We ran PBE on ordered Sn0.25Ge0.75Te in R3m (remark: doubtful: it includes the strain energy of another functional's geometry) and found that its alloy formation enthalpy from the R3m parent compounds GeTe and SnTe is 19.01 meV per atom.
When ordered Sn0.75Ge0.25Te in R3m is calculated with vdW-DF (remark: doubtful: it includes the strain energy of another functional's geometry), the alloy formation enthalpy from the R3m parent compounds GeTe and SnTe is 0.723 meV per atom.